DFT results

HoOH [F-43m], (110) surface, 3.7 Å film
functional: DFT (PBEsol)
maximum atom-resolved spin moment: 3.806 μ_B

AuCu2 intermetallic [#139], substitutional Ag on the Au site, 20% Ag doping
functional: WC
density of electronic states g(E) within roughly 0.4 eV on either side of the Fermi level: 0.275 states/eV per atom